First-principles data

According to PBE0-D3(BJ)/SMD//B3LYP-D4, the aqueous reaction H2O2 + Ga(OH)2(OGaCl2(H2O))(H2O) → GaCl2(OOH)(H2O) + Ga(OH)3(H2O) (undissociated molecules at 1 mol/L in pure water, no explicit solvent) (remark: checked against only a few measurements) has a ΔG_rxn at 25 °C of 59.1 kJ/mol. At the DLPNO-CCSD(T)/CBS//B3LYP-D4 plus ωB97M-V/SMD solvation level, the reaction HF + SiH2(OH)(GeH3) → SiH2F(GeH3) + H2O in aqueous solution (undissociated species, c = 1 mol/L, pure H2O as implicit solvent only) (remark: checked against only a few measurements; the continuum hydrates HF too weakly) shows a ΔG_rxn at 25 °C of -31.5 kJ/mol. According to r²SCAN-D4/SMD//B3LYP-D4, the aqueous reaction H2O + [Si(OH)3(SiH2BH3)]⁻ → Si(OH)4 + [SiH3(BH3)]⁻ (undissociated molecules at 1 mol/L in pure water, no explicit solvent) (remark: checked against only a few measurements) has a ΔG_rxn at 25 °C of -121.3 kJ/mol. At the PBE0-D3(BJ)/SMD//B3LYP-D4 level, the aqueous reaction HF + Si(OH)3(CF3) → CHF3 + SiF(OH)3 (undissociated molecules at 1 mol/L in pure water, no explicit solvent) (remark: checked against only a few measurements; the continuum hydrates HF too weakly) shows a ΔG_rxn at 25 °C of -167.1 kJ/mol. At the r²SCAN-D4/SMD//B3LYP-D4 level, the aqueous-phase reaction between HF and Mo(O)2(OH)(NHMo(O)2(OH)) producing Mo(O)2(OH)(NH2) and Mo(O)2F(OH) (undissociated species, c = 1 mol/L, pure H2O as implicit solvent only) (remark: checked against only a few measurements; the continuum hydrates HF too weakly) shows a ΔG_rxn at 25 °C of -86.3 kJ/mol. According to DLPNO-CCSD(T)/CBS//B3LYP-D4 plus ωB97M-V/SMD solvation, the reaction H2O2 + Sc(OH)2(OScCl2(H2O))(H2O) → ScCl2(OOH)(H2O) + Sc(OH)3(H2O) in water (undissociated species, c = 1 mol/L, pure H2O as implicit solvent only) (remark: checked against only a few measurements) has a ΔG_rxn at 25 °C of 21.5 kJ/mol. At the DLPNO-CCSD(T)/CBS//B3LYP-D4 plus ωB97M-V/SMD solvation level, the aqueous reaction H2O + Sc(OH)2(OScCl2(H2O))(H2O) → ScCl2(OH)(H2O) + Sc(OH)3(H2O) (undissociated molecules at 1 mol/L in pure water, no explicit solvent) (remark: checked against only a few measurements) shows a ΔG_rxn at 25 °C of 37.1 kJ/mol. According to r²SCAN-D4/SMD//B3LYP-D4, the reaction CH3C(O)OOH + SiH3(CH3) → CH3COOH + SiH2(OH)(CH3) in aqueous solution (undissociated species, c = 1 mol/L, pure H2O as implicit solvent only) (remark: checked against only a few measurements) has a ΔG_rxn at 25 °C of -413.1 kJ/mol. According to PBE0-D3(BJ)/SMD//B3LYP-D4, the aqueous reaction S(O)2(OH)(OOH) + H16Si10 (SMILES [SiH2]1[SiH]2[SiH2][SiH]3[SiH2][SiH]1[SiH2][SiH]([SiH2]2)[SiH2]3) → H2SO4 + H16OSi10 (SMILES O[Si]12[SiH2][SiH]3[SiH2][SiH]([SiH2][SiH]([SiH2]3)[SiH2]1)[SiH2]2) (undissociated species, c = 1 mol/L, pure H2O as implicit solvent only) (remark: checked against only a few measurements) has a ΔG_rxn at 25 °C of -411.1 kJ/mol. According to LC-ωPBE-D3(BJ)/SMD//B3LYP-D4, the aqueous reaction CH3C(O)OOH + H16GeSi9 (SMILES [SiH2]1[SiH]2[SiH2][SiH]3[SiH2][SiH]1[SiH2][SiH]([SiH2]2)[GeH2]3) → CH3COOH + H16GeOSi9 (SMILES [O]1[GeH2][SiH]2[SiH2][SiH]3[SiH2][SiH]1[SiH2][SiH]([SiH2]3)[SiH2]2) (undissociated species, c = 1 mol/L, pure H2O as implicit solvent only) (remark: checked against only a few measurements) has a ΔG_rxn at 25 °C of -388.7 kJ/mol. At the r²SCAN-D4/SMD//B3LYP-D4 level, the solution-phase reaction CH3C(O)OOH + Si(OH)3(Si(GeH3)3) → CH3COOH + Si(OH)3(OSi(GeH3)3) (solvent: water) (undissociated species, c = 1 mol/L, pure H2O as implicit solvent only) (remark: checked against only a few measurements) shows a ΔG_rxn at 25 °C of -498.9 kJ/mol. According to ωB97M-V/SMD//B3LYP-D4, the reaction H2O + Zn(OH)(SeH)(H2O)2 → Zn(OH)2(H2O)2 + SeH2 in aqueous solution (undissociated species, c = 1 mol/L, pure H2O as implicit solvent only) (remark: checked against only a few measurements) has a ΔG_rxn at 25 °C of 62.9 kJ/mol and an electronic reaction energy of 84.9 kJ/mol. At the PBE0-D3(BJ)/SMD//B3LYP-D4 level, the reaction SiF2(NHSiH3)2 + H2O2 → SiH3(NH2) + SiF2(OOH)(NHSiH3) in aqueous solution (undissociated species, c = 1 mol/L, pure H2O as implicit solvent only) (remark: checked against only a few measurements) shows a ΔG_rxn at 25 °C of 3.6 kJ/mol. According to PBE0-D3(BJ)/SMD//B3LYP-D4, the aqueous reaction H3PO4 + Sc(OH)2(NHScF2(H2O))(H2O) → ScF2(OP(O)(OH)2)(H2O) + Sc(OH)2(NH2)(H2O) (undissociated species, c = 1 mol/L, pure H2O as implicit solvent only) (remark: checked against only a few measurements) has a ΔG_rxn at 25 °C of -90.4 kJ/mol. According to ωB97M-V/C-PCM//B3LYP-D4, the reaction SiF3(CH2CH3) + H2O → CH3(CH3) + SiF3(OH) in aqueous solution (undissociated species, c = 1 mol/L, pure H2O as implicit solvent only) (remark: checked against only a few measurements) has a ΔG_rxn at 25 °C of -96.9 kJ/mol. According to ωB97M-V/SMD//B3LYP-D4, the reaction HF + AlCl2(AsH2)(H2O) → AsH3 + AlFCl2(H2O) in aqueous solution (undissociated species, c = 1 mol/L, pure H2O as implicit solvent only) (remark: checked against only a few measurements; the continuum hydrates HF too weakly) has a ΔG_rxn at 25 °C of -132.5 kJ/mol and an electronic reaction energy of -123.8 kJ/mol.